DFT-r2SCAN gives strontium diiodide (Pbca, orthorhombic) a relative total energy ΔE of the rutile structure of 11 meV/atom.